{"compound": "gas-phase dissociative ionization e⁻ + GaMe2(NiPr2) → GaMe2⁺ + NiPr2 + 2 e⁻", "method": "PBE0-D3(BJ)//ωB97X-D3(BJ)", "remark": "not checked against measurements", "thermochemical threshold energy at 0 K [eV]": 9.10}
{"compound": "gallium zinc oxide (amorphous, 2 Ga per 1 Zn)", "system": "O atom (bonded to 3 Ga; 2.94 Å from the defect) at interstitial H (charge -1; as a hydroxyl; nearest metals Ga at 2.4 Å, Zn at 2.4 Å, Ga at 2.7 Å, Ga at 2.9 Å and Ga at 2.9 Å)", "method": "r²SCAN", "remark": "such values missed their lab check; a learned potential made the glass; metals trap two of the electrons, and in HSE06 such forms are almost never as stable as charge +1; includes a lasting rearrangement of the glass", "quadrupole coupling C_Q of ¹⁷O [MHz]": 4.70, "field-gradient asymmetry η": 0.25}
{"compound": "gas-phase MoOCl3 + Al(CH3)3 ligand-exchange product complex before dissociation into MoO(CH3)Cl2 and Al(CH3)2Cl", "system": "doublet state", "method": "r2SCAN-D4//ωB97X-D3(BJ)", "remark": "not checked against measurements", "enthalpy at 298 K relative to the separated reactants [kJ/mol]": -172.5}
{"compound": "Pca2_1 HfO2:La with 6.25% La on the cation sublattice and 1.56% compensating plus 1.56% uncompensated V_O on the O sublattice", "system": "stress-free, Hf30La2O62 SQS supercell, one configuration", "method": "HSE", "remark": "not checked against measurements", "Hill bulk modulus [GPa]": 198, "Hill shear modulus [GPa]": 104}
{"compound": "amorphous InGaZnO4", "system": "Ga atom (with a share of the trapped electrons; neighbours O at 1.87, 1.89 and 1.96 Å; nearest metal In at 2.63 Å; 1.69 Å from the defect) at an O vacancy (charge 0; the missing O was bonded to 2 In and 1 Ga; nearest metals Ga at 1.7 Å, In at 1.9 Å, In at 2.7 Å, In at 3.5 Å and In at 3.6 Å)", "method": "r2SCAN ΔSCF", "remark": "not checked against measurements; a learned potential made the glass", "core-level Ga 2p binding-energy shift (relative to its element's mean in the defect-free film) [eV]": -0.60}
{"compound": "gaseous SeCl4", "system": "name: selenium tetrachloride", "method": "ωB97M-V//ωB97X-D3(BJ)", "adiabatic electron affinity [eV]": 3.61}
{"compound": "clean Mo(110)", "system": "reaction C6H9* + H2O → hexyne + OH* at a full inhibitor layer of 3-hexyne (bound by hexyne → C6H9* + ½ H2; 3.3 per nm²), 1.54 nm² slab cell, gas phase at 10 Pa", "method": "transition-state theory on r2SCAN+rVV10", "remark": "this method missed its lab check on layers' densities and losses", "log10 of the rate constant of desorption of the gaseous product in s⁻¹ (250 °C)": -1.1, "log10 of the reaction probability per collision (250 °C)": -8.5}
{"compound": "indium zinc oxide (amorphous, 1 In per 5 Zn)", "system": "O atom (bonded to 2 In and 2 Zn; 3.08 Å from the defect) at interstitial H (charge -1; as H on metal; nearest metals Zn at 1.7 Å, Zn at 1.7 Å, In at 2.7 Å, In at 3.0 Å and Zn at 3.0 Å)", "method": "LAK on r2SCAN geometries", "remark": "such values missed their lab check; a learned potential made the glass; usually not the lowest form at this charge", "quadrupole coupling C_Q of ¹⁷O [MHz]": 3.42}
{"compound": "a free-standing (011) film of 8 cation layers cut from polar orthorhombic (Pca21) ZrO2", "system": "polar axis c, with 1 HCl taken up on each face per 38 Å² cell", "method": "one-shot HSE06 on r2SCAN+rVV10 orbitals and geometries", "remark": "not checked against measurements; includes the effect of the field from its faces' net charge; it may have no barrier to the lower form; only metastable", "excess energy per surface area (mean of both faces, relative to the crystal and free HCl at 0 K) [J/m²]": 0.647, "energy relative to the bulk monoclinic (P21/c) phase and free HCl at 0 K [meV per cation]": 253.3}
{"compound": "gas-phase ion-pair formation e⁻ + Mo(iPrCp)2 → Mo(iPrCp)⁺ (rearranged) + iPrCp⁻ + e⁻", "method": "r2SCAN-D4//ωB97X-D3(BJ)", "remark": "not checked against measurements", "thermochemical threshold energy at 0 K [eV]": 9.21}
{"compound": "Al(111) surface carrying 3.6 adsorbed bromine atoms per nm², with no termination before adsorption", "system": "reaction Br(g) → Br(surface), surface unit cell of 0.83 nm²", "method": "r2SCAN+rVV10", "remark": "this method missed its lab check", "mean reaction energy (from zero up to this coverage) [eV]": -3.02}
{"compound": "α-quartz silicon dioxide", "system": "Cu at an interstitial site, charge +2, spin 1/2, about C1 symmetry, nucleus: O with 2 Si at 1.65 to 1.67 Å and 1 Cu at 2.26 Å, 2.26 Å from the atom with the most spin", "method": "HSE", "remark": "the sign means little, as η is near 1", "quadrupole coupling eQVzz/h of ¹⁷O [MHz]": -4.61, "field-gradient asymmetry η": 0.99}
{"compound": "the aqueous cleavage of the Y-O bond of Y(OH)2(H2O)-OSi(OH)3 (a cluster model of a silicate of Y) by H2O2 (keeping its O-O bond)", "system": "3 further explicit waters, etchant at 1 mol/L, a path on which the metal first binds the new group", "method": "ωB97M-V/C-PCM//B3LYP-D4", "remark": "this method missed its lab check; the change with temperature is unreliable; the metal has fewer neighbors than in many solids, so may react far more easily than its film; the metal may hold too few waters; ωB97M-V's barriers on metals are below measured ones; forms with a further bridge, which can be much lower, were left out", "log10 of the Eyring rate per bond in s⁻¹ (80 °C, 1 mol/L of etchant)": 4.6}
{"compound": "otherwise H-terminated Si(001)-(2×1) with rebonded SB steps", "system": "reaction SiH3* + H* → SiH2* + H2(g) (elimination from an adsorbed fragment; the group's H leaves with the other site's H) at two neighbouring rebonded atoms at a step's foot (Si-SiH3 and Si-H), surface cell area 4.73 nm²", "method": "r2SCAN+rVV10", "remark": "not checked against measurements", "activation barrier [eV]": 3.01, "reverse barrier (from the adsorbed products) [eV]": 1.84}
{"compound": "free-standing wurtzite (P6_3mc) AlN(0001) slab with 2 cation layers", "system": "2×2 cell, with 3 × (OH⁻ added on the positive face and H⁺ added on the negative face) per 33 Å² cell, faces named by its polarization as cut", "method": "one-shot HSE06 on r2SCAN+rVV10 orbitals and geometries", "remark": "not checked against measurements; the film left that phase as it relaxed, and what it became depends on the search; the phase may yet survive in DFT; rough, as the bare film leaves this phase", "energy change from the bare film (per pair of charges put on the faces, taking up H2O, negative if favorable) [eV]": -2.043}
{"compound": "β-Si3N4(0001) with 6.0 NH2 and 6.0 NH per nm²", "system": "etch step (*N)2(*NH)SnF + H2O(g) → (*N)2SnF(OH)···*NH2 (H2O adding across the Sn-N back bond (to *NH); Sn in place of the reacting Si atom), 1.50 nm² cell", "method": "r2SCAN+rVV10", "length of the new Sn-O bond in the product [Å]": 2.02, "length of the new N-H bond in the product [Å]": 1.04}